First-principles data

formula  system  method  remark  result
O diffusion along the Σ9 (114)[1-10] symmetric tilt grain boundary in bcc Mo  -  RPBE  the same calculation in r2SCAN missed its lab check  migration barrier of the interstitial O (along [1-10]) 0.80 eV; migration barrier of the interstitial O (along [22-1]) 2.18 eV
O diffusion along the Σ5 (001) twist grain boundary in fcc Rh  -  DFT-PBEsol  the same calculation in r2SCAN missed its lab check  migration barrier of the interstitial O (along [310]) 1.24 eV; migration barrier of the interstitial O (along [-130]) 1.24 eV
O diffusion along the Σ11 (113)[1-10] symmetric tilt grain boundary in fcc Cu  -  DFT-PBEsol  the same calculation in r2SCAN missed its lab check  migration barrier of the interstitial O (along [1-10]) 0.76 eV; migration barrier of the interstitial O (along [33-2]) 0.95 eV
O diffusion along the Rh(111)/Ti-terminated TiN(111) coincidence interface  domain-matched at 16:13 surface unit cells, 13.9° twist, TiN carrying strains of -0.4% and -0.4%  DFT-r2SCAN  this method missed its lab check; an idealized interface  migration barrier of the interstitial O (along [-101]) 1.40 eV; migration barrier of the interstitial O (along [1-21]) 1.40 eV